First-principles data

[GGA-PBEsol] gamma-magnesium orthogermanate: a-axis length = 8.260 Å, theoretical density = 4.366 g/cm^3, nearest-neighbor distance averaged over all atoms = 1.868 Å; vs observed: a = 8.225 Å (spinel), density = 4.389 g/cm³ (spinel, single crystal, 298 K)